Computed values

crystal & symmetry & method & result \\
\hline
cubic GdMgAg2 & #225 & PBE & largest atomic moment 7.02 μB; magnetisation 0.00 T; size of the spin polarisation at Fermi level 0.0 %; lead of parallel spins over the best other order -2 meV per magnetic atom \\
monoclinic TlPO2F2 & #11 & HSE06 & computed least direct gap 5.86 eV \\